First-principles data

According to DFT-LDA, Ta$_2$Nb$_2$AsP$_3$ (C2) has a lattice constant a of 4.711 angstrom, a cell parameter along the b axis of 11.32 angstrom and a unit cell dimension c of 4.711 angstrom.
At the GGA-PBE level, a (001) thin film of TiO$_2$ (≈9-Å-thick layer) shows a lattice constant a of 4.646 angstrom, a mean nearest-neighbour distance of 1.805 angstrom and a thickness between the outermost atoms of 7.683 angstrom.
According to GGA-PBE, CoNiGe2 (Pmn21) has a lattice constant a of 3.402 angstrom, a cell parameter along the b axis of 5.321 angstrom, a unit cell dimension c of 5.954 angstrom, a ρ of 8.101 g/cm^3, a mean nearest-neighbour distance of 2.342 angstrom and a separation of the closest pair of atoms of 2.331 angstrom.
According to GGA-PBEsol, hafnium at the titanium position (Hf$_{Ti}$) in tausonite (SrTiO$_3$) (substitution level 1/7) has a lattice constant a of 3.925 angstrom, an avg. dopant–NN distance (6 neighbors) of 2.032 angstrom and a volume change per atom of 2.279 %.
At the GGA-PBEsol level, zinc at the aluminum position (Zn$_{Al}$) (next to 4 As) in Al$_3$InPAs$_3$ (Pm) (substitution level 1/12) shows a lattice constant a of 6.684 angstrom, a cell parameter along the b axis of 4.010 angstrom, a unit cell dimension c of 6.954 angstrom, an avg. dopant–NN distance (4 neighbors) of 2.421 angstrom and a volume change per atom of -0.379 %.
According to GGA-PBEsol, NaLiH4N2 (Fdd2) has a lattice constant a of 7.352 angstrom, a cell parameter along the b axis of 8.436 angstrom, a unit cell dimension c of 9.330 angstrom, a ρ of 1.423 g/cm^3, a mean nearest-neighbour distance of 1.336 angstrom and an average nearest-neighbor distance around Na (CN = 15) of 2.649 angstrom.
According to GGA-PBEsol, zinc-blende CuBr has a lattice constant a of 5.609 angstrom. In the lab, it shows a = 5.68 Å (cubic).
According to GGA-PBE, gallium at the zinc position (Ga$_{Zn}$) (site 5 of 6) in Zn$_6$S$_5$Te (Cm) (substitution level 1/12) has a lattice constant a of 20.63 angstrom, a cell parameter along the b axis of 3.964 angstrom, a unit cell dimension c of 6.847 angstrom, an avg. dopant–NN distance (4 neighbors) of 2.535 angstrom and a volume change per atom of 2.063 %.
According to GGA-PBEsol, In$_2$CTe (R3m) has a lattice constant a of 3.947 angstrom and a unit cell dimension c of 21.68 angstrom.
According to GGA-PBE, CdHgS2 (P3m1) has a lattice constant a of 4.224 angstrom and a unit cell dimension c of 6.876 angstrom.
At the PBE+D3(BJ) level, NbSTe (R3m) shows a lattice constant a of 3.457 angstrom, a unit cell dimension c of 19.02 angstrom, a ρ of 6.391 g/cm^3, a mean nearest-neighbour distance of 2.572 angstrom and a mean interlayer distance of 6.340 angstrom.
At the GGA-PBE level, gallium at the silicon position (Ga$_{Si}$) in Ta$_2$Si (I4/mcm) (substitution level 1/8) shows a lattice constant a of 6.206 angstrom, a unit cell dimension c of 5.096 angstrom, an avg. dopant–NN distance (10 neighbors) of 2.653 angstrom and a volume change per atom of 0.633 %.